DFT results

According to r²SCAN, Y-doped m-ZrO₂ (P21/c), 6.25 cat% Y, with 1.56% compensating O vacancies (epitaxially strained to the (001) plane of the polar phase at -3% biaxial strain, in its own lowest-energy orientation, single Zr₃₀Y₂O₆₃ SQS) (remark: not checked against measurements) has a mean static permittivity (at fixed strain) of 18.6, a static permittivity normal to the film (at fixed strain, with its long axis along the film's normal and its twofold axis in the film's plane) of 16.2, a mean optical permittivity of 4.77, a lowest principal static permittivity (at fixed strain) of 16.0, a middle principal static permittivity (at fixed strain) of 19.3 and a highest principal static permittivity (at fixed strain) of 20.5.

According to rev-vdW-DF2, an ordered monolayer of the phosphonic acid C12H27O3P (R-PO(OH)2 → RPO3* + H2, R = dodecyl) on bare Co(0001) (3.17 molecules per nm², 1 per cell) (remark: this kind of calculation missed its lab check) has a monolayer thickness (from the uncoated surface's top atom to the molecules', not counting H) of 11.5 Å.